{"compound": "cubic InP", "space_group": "F4̄3m, No. 216", "system": "(C(P)–Hᵢ) defect complex, charge 0, atom: In with 1 C at 2.22 Å and 3 P at 2.58 to 2.60 Å, 2.2 Å from the defect", "method": "r2SCAN", "In Bader charge q (ground state) [e]": 0.90, "shift in the QTAIM atomic charge of In from its value in the defect-free crystal [e]": 0.08}
{"compound": "V2N", "space_group": "P-31m", "system": "In migration by the interstitial mechanism", "method": "r2SCAN", "net Bader charge of the In atom in the transition state [e]": -0.01, "transition-state indium magnetic moment [μ_B]": 0, "relaxation volume at the saddle point [Å³]": 19.3, "minimum In-V distance at the transition state [Å]": 2.34, "minimum In-N distance at the transition state [Å]": 2.37}
{"compound": "In atom dissolved interstitially in amorphous Ru₇₂B₂₈", "system": "relaxed from the largest voids, mean over sites", "method": "r2SCAN", "remark": "a learned potential made the glass", "Bader charge of In at rest [e]": 0.65, "V_Bader(In) at the energy minimum [Å³]": 14.2, "local magnetic moment of In in the relaxed position [μ_B]": 0, "nearest-neighbor distance of In in the relaxed structure [Å]": 2.52}
{"compound": "hydroxylated monoclinic HfO2(-111), with 2.3 terminal OH and 2.3 bridging OH per nm²", "system": "In atom (in C2H6In; bonded to 2 C, and to 2 O of the surface) of the adsorbed product of the step O-H* + InMe3 → O-InMe2* + CH4, coverage 0.76 per nm²", "method": "r2SCAN on r2SCAN+rVV10 geometries", "remark": "the product may have lower forms", "ground-state QTAIM charge of In [e]": 1.43, "In Bader charge (core-hole state, incl. hole charge) [e]": 1.84, "number of electrons gained by the adsorbate on core-hole formation from Bader analysis, which overestimates the charge transfer": 0.22}
{"compound": "monoclinic Ga₂O₃", "system": "(In(Ga)–In(Ga)) defect complex, charge 0, on the Ga site with 6 O at 1.94 to 2.07 Å, atom: In with 6 O at 2.07 to 2.21 Å, part of the defect", "method": "r2SCAN", "In Bader charge q (ground state) [e]": 1.97}
{"compound": "CuAu-type InGaAs₂", "system": "(S(As)–v(As)) defect complex, In and Ga in alternate (001) planes (the real alloy is mostly random), charge 0", "method": "r2SCAN", "Bader charge on a single In atom at 1.1 Å from the defect centre [e]": 0.41, "mean Bader charge on 2 As atoms at 2.9 Å from the defect centre [e]": -0.67, "Bader charge on a single In atom at 2.9 Å from the defect centre [e]": 0.49, "Ga Bader charge Q_B (single atom, 3.8 Å from defect centre, 3rd highest value among 3 types there) [e]": 0.42, "net Bader charge on a single Ga atom 3.8 Å from the defect centre, 2nd highest in value among 3 inequivalent sites there [e]": 0.58, "Bader charge of one Ga atom 3.8 Å from the defect center (highest of 3 distinct values at that distance) [e]": 0.78}